{"formula": "Zr2MnFe3", "sg": "R-3m, #166", "xc": "r2SCAN meta-GGA", "magnetisation μ_0M computed with the r²SCAN functional [T]": 0.91, "magnetocrystalline anisotropy field from self-consistent r2SCAN calculations [T]": 1.4, "upper bound on the magnetic energy product calculated self-consistently with r²SCAN [kJ/m³]": 165, "self-consistent magnetic hardness factor κ at the r2SCAN level": 0.88}
{"formula": "L10 CoPt", "xc": "r2SCAN meta-GGA", "magnetisation μ_0M computed with the r²SCAN functional [T]": 1.07, "magnetocrystalline anisotropy field from self-consistent r2SCAN calculations [T]": 9.4, "upper bound on the magnetic energy product calculated self-consistently with r²SCAN [kJ/m³]": 227, "self-consistent magnetic hardness factor κ at the r2SCAN level": 2.10}